Pt2GeSi in Pmma, +2% biaxial strain in the (001) plane; r2SCAN meta-GGA (remark: doubtful); energy difference ΔE with respect to the unstrained lattice: 10.10 meV per atom